{"formula": "V4Ag11KO16", "sg": "Pbca, orthorhombic", "case": "on the r2SCAN structure", "xc": "HSE", "calculated band gap [eV]": 2.08}
{"formula": "Sn2P2Se6", "sg": "P21/c, monoclinic", "xc": "r²SCAN0", "calculated band gap [eV]": 2.79, "experiment": "band gap 1.73 eV (single crystal)"}